Calculated properties

amorphous Si3N4 with 4.3 NH2 and 4.3 NH per nm², reaction N-H* + HfCp2Cl2 → N-Hf(C5H5)Cl2* + CpH (HfCp2Cl2 = dichlorobis(cyclopentadienyl)hafnium), 1.16 nm² cell, gas at 10 Pa; transition-state theory on optB88-vdW//r²SCAN+rVV10 (remark: r2SCAN+rVV10 missed its lab check on sticking probabilities; a higher saddle may lie on the way; its edge-sharing tetrahedra may be unusually reactive; one patch of a glass that a learned potential made; the adsorbed and transition states count from slightly different forms of the surface; the slab has a lower form; with estimated vibrations); log10 of the net rate per site in s⁻¹, ignoring competing reactions (150 °C): -9.0; log10 of the net rate per site in s⁻¹, ignoring competing reactions (250 °C): -7.8; log10 of the net rate per site in s⁻¹, ignoring competing reactions (350 °C): -6.9; log10 of the net rate per site in s⁻¹, ignoring competing reactions (450 °C): -6.3
amorphous Al2O3 surface with an OH density of 7.2 nm⁻², reaction O-H* + MoO2Cl2 → O-MoO2Cl* + HCl at a full inhibitor layer of butylamine (bound by BuNH2 + OH* → C4H10N* + H2O; 3.6 per nm²), 1.11 nm² cell, gas at 10 Pa; transition-state theory on HSE06-D3(BJ)//r²SCAN+rVV10 (remark: not checked against measurements; an unconfirmed saddle; one patch of a glass that a learned potential made; the separated products may be too high; the slab has a lower form; with estimated vibrations); log10 of the net rate per site in s⁻¹, ignoring competing reactions (250 °C): 3.9; log10 of the net rate per site in s⁻¹, ignoring competing reactions (400 °C): 3.1; log10 of the net rate per site in s⁻¹, ignoring competing reactions (550 °C): 2.5